Calculated properties

| formula | space group | method | remark | result |
|---|---|---|---|---|
| Y2Rh3Si | R-3m | PET-OMat-S (machine-learned potential) | - | lowest zone-center optical phonon frequency (negative if imaginary) 74.92 cm^-1 |
| tetragonal chromous oxide (CrO) | P42/mmc, #131 | LDA+U | not the ground state | calculated band gap 0.00 eV |